Al at the coincidence interface of Cu(111) with Mo(110), one solute atom per 1.11 nm², matched at 10:8 surface cells, rotated by 5.3°, Mo strained by 0.3% and -1.7%
functional: r2SCAN meta-GGA
remark: not checked against measurements; an idealized interface, with no sites tried inside the Mo
segregation energy from a substitutional site in bulk Cu (negative if bound) (most stable site): -0.23 eV

atomic H adsorbed on Mo(110) precovered with 10.7 F per nm², 1.12 nm² cell
functional: rev-vdW-DF2
remark: the layer has a lower arrangement that the search missed
net Bader charge on the adsorbate: -0.39 e
work function change on adsorption: 0.17 eV
highest harmonic wavenumber of the adsorbate: 1388 cm-1

H2 adsorbed on TiN(111) with O occupying all sites of the next N layer, adsorbed without dissociation, 1.08/nm²
functional: r²SCAN+rVV10
remark: not checked against measurements; an idealized termination
adsorption energy (negative if bound): -0.04 eV

a-InGaZnO (In:Ga:Zn = 1:3:2), O atom (bonded to 1 In, 2 Ga and 1 Zn; 3.54 Å from the defect) at an O vacancy (charge 0; the missing O was bonded to 2 In, 1 Ga and 1 Zn; nearest metals In at 1.8 Å, In at 1.9 Å, Ga at 2.2 Å, Zn at 2.5 Å and Ga at 3.6 Å)
functional: r2SCAN meta-GGA
remark: not checked against measurements; a learned potential made the glass; with the core hole its sign may differ
initial-state O 1s binding-energy shift (relative to its element's mean in the defect-free film): 0.12 eV
initial-state O 1s binding-energy shift (relative to the same atom without the defect): -0.09 eV

orthorhombic SrNi2P4 (No. 70), relaxed using the r2SCAN functional, a the shortest axis and c the longest
functional: r²SCAN + Boltzmann transport with a constant mean free path
remark: not checked against measurements
transverse orbital magnetoresistance Δρ/ρ (averaged over three axes, with field times mean free path at 100 T nm): 2.1 %
transverse orbital magnetoresistance Δρ/ρ (averaged over three axes, with field times mean free path at 1000 T nm): 57 %
longitudinal orbital magnetoresistance Δρ/ρ (averaged over three axes, with field times mean free path at 100 T nm): 0.70 %
longitudinal orbital magnetoresistance Δρ/ρ (averaged over three axes, with field times mean free path at 1000 T nm): 17 %

Ti–O bond cleavage in Ti(OH)3-OTi(OH)3 (a cluster model of TiO2) by HF2⁻ in aqueous solution, 3 additional explicit water molecules, 1 M etchant, pathway in which the metal first binds the incoming group
functional: ωB97M-V/SMD//B3LYP-D4
remark: this method missed its lab check; the change with temperature is unreliable; the metal has fewer neighbors than in many solids, so may react far more easily than its film; the metal may hold too few waters; ωB97M-V's barriers on metals are below measured ones; forms with a further bridge, which can be much lower, were left out
Gibbs energy barrier at 80 °C (largest rise from the reactants or any minimum reached first): 51.9 kJ/mol
log10 of the Eyring rate per bond in s⁻¹ (80 °C, 1 mol/L of etchant): 5.2

intermediate in the aqueous cleavage of the Si-C bond of Si(OH)3-CH2OH (a cluster model of a low-k film, as made or after a plasma) by OH⁻, 3 further explicit waters, etchant at 1 mol/L, associative path; at this point: adduct
functional: B3LYP-D4/C-PCM
Si-C distance (bond to the leaving group): 1.909 Å

Cl-terminated Si(111) (one Cl per top-layer Si atom), surface Cl atom (bonded to Al of the adsorbate; 3.0 Å above the adsorbate-free surface's top heavy atom) beside reacted AlMe3 (split into C2H6AlCl (with Cl from the slab, with no bond to the surface) and CH3 (on Si)), areal coverage of 0.87 per square nanometer
functional: r²SCAN ΔSCF on r²SCAN+rVV10 geometries
remark: its lab check passed, but had no case like this; other products may be lower
core-level Cl 2p3/2 binding energy (from the vacuum level of the adsorbate-free surface, calibrated to one measured line): 204.22 eV

Ru(CH2C(CH)CH2)(CO)3(ads) on Ru(10-11)
functional: rev-vdW-DF2
remark: this method missed its lab check
formation energy (against Ru(s), CH4(g), H2O(g) and H2(g)): 5.90 eV

the aqueous cleavage of the Si-N bond of SiF3-NH2 (a cluster model of silicon nitride) by HF2⁻, 3 further explicit waters, etchant at 1 mol/L, an alternative to the lowest path found, associative path
functional: ωB97M-V/C-PCM//B3LYP-D4
remark: this method missed its lab check; rough, as a constrained structure stands in for a saddle; ωB97M-V's Si-N barriers are far below those from measured etch rates
Gibbs energy barrier at 25 °C (largest rise from the reactants or any minimum reached first): 56.5 kJ/mol

low-density a-InGaZnO4 model with ρ = 4.75 g·cm⁻³, O atom (bonded to 2 In and 1 Ga; 3.82 Å from the defect) at interstitial H (charge +1; as a hydroxyl; nearest metals Zn at 2.4 Å, Ga at 2.5 Å, Ga at 2.6 Å, In at 2.8 Å and In at 3.0 Å)
functional: LAK on r²SCAN geometries
remark: such values missed their lab check; a learned potential made the glass; includes a lasting rearrangement of the glass
quadrupole coupling C_Q of ¹⁷O: 4.28 MHz

rhombohedral-stacked bilayer BN (Ab Bc from bottom to top), under a normal load of 0.5 GPa, stacking sequence read from the bottom, uppercase = anion
functional: HSE06 on r²SCAN+rVV10 geometries
remark: not checked against measurements; the conduction edge is a shallow state that may depend on the vacuum's width
computed band gap: 5.76 eV